First-principles data

According to r2SCAN+D3(BJ), RePtMo2S8 (space group P-6m2) has a bulk elastic modulus of 52 GPa.
At the DFT-r2SCAN level, NbPd2 (space group Immm, No. 71) shows a unit cell dimension a of 2.827 angstrom, a b of 3.928 angstrom, a c of 8.415 angstrom, a mass density of 10.87 g/cm³, an average nearest-neighbor distance ⟨dNN⟩ of 2.795 angstrom and a minimum first-shell distance around Nb of 2.795 angstrom.
According to MACE-MPA-0 (machine-learned potential), HfAlSe (space group P4/nmm, No. 129) has a modulus of rigidity (Hill average) of 46.81 GPa, a Young's modulus E in the Hill approximation of 120.0 GPa, an elastic constant C11 of 123.9 GPa, an elastic constant C12 of 94.50 GPa, an elastic constant C13 of 56.77 GPa and an elastic constant C33 of 159.3 GPa.
According to DFT-r2SCAN, NbCoMo4 (space group Cmm2, No. 35) (remark: doubtful: a missing or small moment may come from starting with too little spin, or none) has a volume of 15.1 Å³/atom.